DFT results

At the r2SCAN level, a free-standing 1.35 nm diameter [010] nanowire of PtSi (space group Pnma) (34 atoms per repeat, as Pt17Si17) shows a proportion of bulk bonds up to 2.9 Å long missing from the unrelaxed as-cut structure of 19 % and a proportion of under-coordinated atoms in the unrelaxed, as-cut geometry of 56 %.

At the r2SCAN level, an unsupported nanowire of diameter 0.77 nm with its axis along [110], made of tetragonal Ru₂Al₃ (space group I4/mmm, tetragonal) (15 atoms per repeat, as Al9Ru6) shows a proportion of bulk bonds up to 3.18 Å long missing from the unrelaxed as-cut structure of 34 % and a proportion of under-coordinated atoms in the unrelaxed, as-cut geometry of 93 %.

According to PBEsol, a free-standing 1.52 nm diameter [2-1-10] nanowire of Co (space group P63/mmc) (43 atoms per repeat) has a proportion of bulk bonds up to 2.92 Å long missing from the unrelaxed as-cut structure of 14 % and a proportion of under-coordinated atoms in the unrelaxed, as-cut geometry of 47 %.